Computed values

Calculations on Cd4ZnS5 [R3m] with Boltzmann transport at a constant relaxation time (r2SCAN's bands fitted to HSE06's, with spin-orbit coupling) yield an n-type PF_best/PF_worst at 600 K and the optimal doping for the best axis of 1.0, a peak σS² along the most favourable axis relative to σS² along the least favourable axis at equal p-type doping (600 K) of 1.8 and a Nv*K* at 600 K for a hole density of 10²¹ cm⁻³ of 1.9.
Calculations on Cd4HgS5 [R3m, no. 160] with Boltzmann transport at a constant relaxation time (r2SCAN's bands fitted to HSE06's, with spin-orbit coupling) yield an n-type PF_best/PF_worst at 600 K and the optimal doping for the best axis of 1.4, a peak σS² along the most favourable axis relative to σS² along the least favourable axis at equal p-type doping (600 K) of 3.1 and a Nv*K* at 600 K for a hole density of 10²¹ cm⁻³ of 0.9.